Simulation summary

hybrid DFT (HSE06) predicts that a complex of a vacant O site and a H interstitial in α-quartz GeO2 (P3121, No. 152) has a binding energy (positive if they attract) (Fermi level at mid-gap) of 0.25 eV and a binding energy (positive if they attract) (between neutral defects) of 0.59 eV. hybrid DFT (HSE06) predicts that Ca on Zr's site next to Ti on Zr's site in monoclinic ZrO2 (P21/c) (remark: the host may rearrange around Ca_Zr–Ti_Zr(+1); a lower state of Ca_Zr–Ti_Zr(+1) may be missing; the host may rearrange around Ca_Zr(0)) has a binding energy (positive if they attract) (Ca_Zr(0) + Ti_Zr(+1) → Ca_Zr–Ti_Zr(+1)) of 0.87 eV. hybrid DFT (HSE06) predicts that Se on As's site next to a vacancy of As in zinc-blende GaAs (F-43m) (remark: the host may rearrange around Se_As–v_As(0); Se_As–v_As can rearrange into a lower defect; v_As can rearrange into a lower defect) has a binding energy (positive if they attract) (Se_As(+1) + v_As(-1) → Se_As–v_As(0)) of 0.53 eV. hybrid DFT (HSE06) gives a complex of substitutional Ca on the Al site and a Cu interstitial in alpha-Al2O3 (remark: the host may rearrange around Ca_Al–Cu_i(-2); the host may rearrange around Cu_i(-1)) a binding energy (positive if they attract) (Ca_Al(-1) + Cu_i(-1) → Ca_Al–Cu_i(-2)) of 0.36 eV. hybrid DFT (HSE06) gives a complex of substitutional P on the Ge site and substitutional P on the Si site in zinc-blende Si0.5Ge0.5 (an ordered alloy) (remark: P_Ge–P_Si(+2) can rearrange into a lower defect; P_Ge–P_Si can rearrange into a lower defect; P_Si(+1) can rearrange into a lower defect) a binding energy (positive if they attract) (Fermi level at the valence band's top) of -0.80 eV. hybrid DFT (HSE06) gives Hf on Si's site next to Mg on Si's site in α-quartz SiO2 (P3221) (remark: the host may rearrange around Hf_Si–Mg_Si(0); the host may rearrange around Mg_Si(+1); a lower state of Mg_Si(+1) may be missing) a binding energy (positive if they attract) (Fermi level at the valence band's top) of 0.82 eV. PBE0 gives Na on Zn's site next to Si on Zn's site in wurtzite ZnO (P63mc) (remark: a level of Na_Zn may be missing) a binding energy (positive if they attract) (Na_Zn(-1) + Si_Zn(+2) → Na_Zn–Si_Zn(+1)) of 1.14 eV. DFT (r2SCAN) gives a vacancy of Hf next to a vacancy of O in monoclinic HfO2 (P21/c) (remark: v_Hf(-4) may not be converged) a binding energy (positive if they attract) (v_Hf(-4) + v_O(+2) → v_Hf–v_O(-2)) of 3.36 eV and a binding energy (positive if they attract) (v_Hf(-4) + v_O(+1) → v_Hf–v_O(-3)) of 1.92 eV. hybrid DFT (HSE06) gives a complex of a vacant O site and a H interstitial in C-type Y2O3 a binding energy (positive if they attract) (v_O(+2) + H_i(+1) → v_O–H_i(+3)) of -0.49 eV, a binding energy (positive if they attract) (v_O(0) + H_i(-1) → v_O–H_i(-1)) of 0.07 eV and a binding energy (positive if they attract) (v_O(-1) + H_i(-1) → v_O–H_i(-2)) of -0.12 eV. hybrid DFT (HSE06) gives a complex of substitutional N on the O site and a H interstitial in rutile SnO2 (P42/mnm, No. 136) (remark: N_O–H_i(+5) may not be converged; the host may rearrange around N_O–H_i(+5); N_O(+4) may not be converged; the host may rearrange around N_O(+4)) a binding energy (positive if they attract) (N_O(+4) + H_i(+1) → N_O–H_i(+5)) of -1.05 eV. hybrid DFT (HSE06) gives a complex of a vacant Zn site and a H interstitial in zinc-blende ZnS (F-43m, No. 216) a binding energy (positive if they attract) (v_Zn(-2) + H_i(+1) → v_Zn–H_i(-1)) of 2.28 eV. PBE0 predicts that a complex of substitutional Ti on the Mg site and a H interstitial in B1 MgO has a binding energy (positive if they attract) (Ti_Mg(+2) + H_i(+1) → Ti_Mg–H_i(+3)) of -0.71 eV, a binding energy (positive if they attract) (Ti_Mg(+1) + H_i(+1) → Ti_Mg–H_i(+2)) of -0.34 eV, a binding energy (positive if they attract) (Ti_Mg(0) + H_i(+1) → Ti_Mg–H_i(+1)) of 0.90 eV, a binding energy (positive if they attract) (Ti_Mg(+1) + H_i(-1) → Ti_Mg–H_i(0)) of 1.59 eV and a binding energy (positive if they attract) (Ti_Mg(0) + H_i(-1) → Ti_Mg–H_i(-1)) of 0.96 eV. hybrid DFT (HSE06) gives F on O's site next to Zr on Sc's site in cubic Sc2O3 (Ia-3) a binding energy (positive if they attract) (F_O(+1) + Zr_Sc(+1) → F_O–Zr_Sc(+2)) of -0.50 eV, a binding energy (positive if they attract) (F_O(+1) + Zr_Sc(0) → F_O–Zr_Sc(+1)) of 0.02 eV, a binding energy (positive if they attract) (F_O(+1) + Zr_Sc(-1) → F_O–Zr_Sc(0)) of 0.42 eV, a binding energy (positive if they attract) (F_O(0) + Zr_Sc(-1) → F_O–Zr_Sc(-1)) of 0.20 eV and a binding energy (positive if they attract) (F_O(-1) + Zr_Sc(-1) → F_O–Zr_Sc(-2)) of 0.05 eV. hybrid DFT (HSE06) predicts that a complex of a F interstitial and a F interstitial in diamond-cubic Ge has a binding energy (positive if they attract) (Fermi level at the valence band's top) of 0.71 eV, a binding energy (positive if they attract) (Fermi level at mid-gap) of 0.44 eV, a binding energy (positive if they attract) (Fermi level at the conduction band's bottom) of -0.16 eV and a binding energy (positive if they attract) (between neutral defects) of 1.19 eV. hybrid DFT (HSE06) gives Zn on Cu's site next to a vacancy of O in Cu2O (Pn-3m) a binding energy (positive if they attract) (Zn_Cu(+1) + v_O(0) → Zn_Cu–v_O(+1)) of 0.24 eV, a binding energy (positive if they attract) (Zn_Cu(0) + v_O(0) → Zn_Cu–v_O(0)) of 0.22 eV and a binding energy (positive if they attract) (Zn_Cu(-1) + v_O(0) → Zn_Cu–v_O(-1)) of 0.33 eV. hybrid DFT (HSE06) gives a complex of substitutional Sn on the In site and a vacant Ga site in CuAu-type In0.5Ga0.5As (an ordered alloy) (remark: Sn_In–v_Ga can rearrange into a lower defect; v_Ga can rearrange into a lower defect) a binding energy (positive if they attract) (Sn_In(+1) + v_Ga(-2) → Sn_In–v_Ga(-1)) of 0.61 eV and a binding energy (positive if they attract) (Sn_In(+1) + v_Ga(-3) → Sn_In–v_Ga(-2)) of 0.82 eV. DFT (r2SCAN) gives Si on As's site next to a vacancy of As in cubic BAs (F-43m) (remark: Si_As–v_As(-2) can rearrange into a lower defect; v_As(-1) can rearrange into a lower defect) a binding energy (positive if they attract) (Si_As(-1) + v_As(-1) → Si_As–v_As(-2)) of -0.42 eV. hybrid DFT (HSE06) gives a complex of substitutional P on the Si site and a vacant Si site in HfSiO4 (I41/amd, No. 141) (remark: P_Si–v_Si can rearrange into a lower defect; v_Si can rearrange into a lower defect) a binding energy (positive if they attract) (P_Si(+1) + v_Si(-1) → P_Si–v_Si(0)) of 0.35 eV. hybrid DFT (HSE06) gives a vacancy of Al next to a vacancy of N in wurtzite AlN (P63mc) (remark: v_Al can rearrange into a lower defect) a binding energy (positive if they attract) (v_Al(+1) + v_N(+2) → v_Al–v_N(+3)) of 2.30 eV, a binding energy (positive if they attract) (v_Al(+1) + v_N(+1) → v_Al–v_N(+2)) of 2.84 eV, a binding energy (positive if they attract) (v_Al(0) + v_N(+1) → v_Al–v_N(+1)) of 2.66 eV, a binding energy (positive if they attract) (v_Al(-1) + v_N(+1) → v_Al–v_N(0)) of 2.99 eV, a binding energy (positive if they attract) (v_Al(-2) + v_N(+1) → v_Al–v_N(-1)) of 3.00 eV and a binding energy (positive if they attract) (v_Al(-3) + v_N(+1) → v_Al–v_N(-2)) of 3.31 eV. DFT (r2SCAN) predicts that a complex of a C interstitial and a F interstitial in Si-I has a binding energy (positive if they attract) (C_i(-1) + F_i(+1) → C_i–F_i(0)) of 2.04 eV and a binding energy (positive if they attract) (C_i(0) + F_i(-1) → C_i–F_i(-1)) of 1.93 eV. hybrid DFT (HSE06) gives a complex of substitutional Li on the Ga site and a vacant O site in monoclinic Ga2O3 a binding energy (positive if they attract) (Li_Ga(0) + v_O(+2) → Li_Ga–v_O(+2)) of 1.16 eV, a binding energy (positive if they attract) (Li_Ga(-1) + v_O(+2) → Li_Ga–v_O(+1)) of 1.87 eV, a binding energy (positive if they attract) (Li_Ga(-2) + v_O(+2) → Li_Ga–v_O(0)) of 2.52 eV and a binding energy (positive if they attract) (Li_Ga(-2) + v_O(0) → Li_Ga–v_O(-2)) of 0.90 eV. DFT (r2SCAN) gives a complex of substitutional Si on the Hf site and interstitial O in ordered Hf0.5Zr0.5O2 (Pc, No. 7) (an ordered alloy) (remark: the host may rearrange around O_i(+2)) a binding energy (positive if they attract) (Si_Hf(0) + O_i(+2) → Si_Hf–O_i(+2)) of 1.45 eV. hybrid DFT (HSE06) predicts that a complex of substitutional C on the N site and substitutional Cd on the Ga site in hexagonal GaN has a binding energy (positive if they attract) (Fermi level at mid-gap) of -0.21 eV, a binding energy (positive if they attract) (Fermi level at the conduction band's bottom) of -0.85 eV and a binding energy (positive if they attract) (between neutral defects) of 0.86 eV. DFT (r2SCAN) predicts that a complex of a H interstitial and interstitial O in hexagonal La2O3 (P-3m1, No. 164) (remark: the host may rearrange around H_i–O_i(-3); H_i–O_i(-3) may not be converged) has a binding energy (positive if they attract) (H_i(-1) + O_i(-2) → H_i–O_i(-3)) of 0.12 eV.